Simulation summary

InAlO3 in R3m, No. 160 was studied in r2SCAN, where its density equals 6.082 g/cm³, its mean distance to the nearest neighbour equals 1.903 Å, its lattice constant a equals 5.188 Å and its lattice constant c equals 6.668 Å.

Within PBEsol, ordered Mg0.2Zn0.8Se0.6Te0.4 in R3m, No. 160 is found to have a density of 5.076 g/cm³, a mean distance to the nearest neighbour of 2.504 Å, a lattice constant a of 4.140 Å, a lattice constant c of 51.42 Å and a mean distance from the Mg site to its 4 nearest neighbours of 2.712 Å.